[a mean-field microkinetic model on rev-vdW-DF2 (worse than guessing on published processes)] ABC-type thermal ALD of Ru on Ru(0001) (A = [RuCl2(CO)3]2, B = O2, C = H2), doses: 10 Pa for 2 s then 100 Pa for 10 s then 100 Pa for 10 s, with 5 s purges (remark: this model missed its lab check; the model has no sink for the precursor's carbon, so any that stays limits growth; no growth of Ru, with solid RuO2 favoured; that may be false, as this functional puts deposition too far uphill): net Ru loading per cycle at T = 100 °C = 0.00 atoms/nm²